Calculated properties

With AM05, we obtain for KLi6AsO6 in R-3m a volume of 9.5 Å³/atom.